Simulation summary

Be2SeTe [P-4m2], neutral Be self-interstitial (Be_i), calculated in a cell of 32 atoms by PBEsol (remark: doubtful) → cell spin magnetic moment 0.143 μ_B, largest single-site spin moment (m_max) 0.036 μ_B
CsRbSb2Sr2 [P4mm] by r2SCAN → effective mass of electrons 0.25 mₑ